DFT results

Mn2Pd2PtCu2 (C2/m, #12) by r2SCAN meta-GGA -> mean Bader charge (Mn) 0.91 e, mean Bader charge (Pd) -0.49 e, mean Bader charge (Pt) -0.96 e, mean Bader charge (Cu) 0.06 e
CaCu3Ga4 (P4/mmm, #123) by r2SCAN meta-GGA -> mean Bader charge (Ca) 1.41 e, mean Bader charge (Cu) -0.58 e, mean Bader charge (Ga) 0.09 e
FeSO3 (Pnma) by r2SCAN+U -> mean Bader charge (Fe) 1.53 e, mean Bader charge (S) 2.60 e, mean Bader charge (O) -1.38 e
NbPd6In (P4/mmm, #123) by r2SCAN meta-GGA -> mean Bader charge (Nb) 1.55 e, mean Bader charge (Pd) -0.39 e, mean Bader charge (In) 0.79 e
K3Tm2BiSe6 (C2/m, #12) by r2SCAN+rVV10 -> mean Bader charge (K) 0.80 e, mean Bader charge (Tm) 1.92 e, mean Bader charge (Bi) 1.21 e, mean Bader charge (Se) -1.24 e
Cs3LiCe2Te6 (C2/m, #12) by r2SCAN+rVV10 -> mean Bader charge (Cs) 0.75 e, mean Bader charge (Li) 0.91 e, mean Bader charge (Ce) 1.71 e, mean Bader charge (Te) -1.10 e
Y8Pd24Al (Pm-3m, #221) by r2SCAN meta-GGA -> mean Bader charge (Y) 1.76 e, mean Bader charge (Pd) -0.67 e, mean Bader charge (Al) 1.91 e
Sc2In3 (Fdd2, #43) by r2SCAN meta-GGA -> mean Bader charge (Sc) 1.39 e, mean Bader charge (In) -0.93 e